Simulation summary

- rhombohedral Ga₃Zn₃Ti (R3̄m): HSE06 computed energy band gap 0.00 eV
- monoclinic Zn₄SeS₂Te (Cm): HSE06 computed energy band gap 1.74 eV
- sphalerite (zinc(II) sulfide): TPSS computed energy band gap 2.26 eV [experiment: band gap 3.8 eV (cubic, single crystal)]
- orthorhombic VCsTe₃ (C222₁), keeping the CsVSe₃ lattice: r²SCAN computed energy band gap 0.00 eV
- tetragonal Lu₂SrS₂H₄ (I4/mmm): r²SCAN+D3(BJ) computed energy band gap 0.61 eV
- 3C-SiC (F-43m), +0.75% shear strain between [110] and [001]: HSE06 computed energy band gap 2.21 eV [experiment: unstrained SiC (β (cubic, diamond-type), F-43m): band gap 2.2 eV]
- InAl3B2As6 (P3m1), on the lattice of InAl3B2P6: sX-LDA computed energy band gap 0.00 eV
- orthorhombic AgTi₂B₂ (Cmmm): PBEsol computed energy band gap 0.00 eV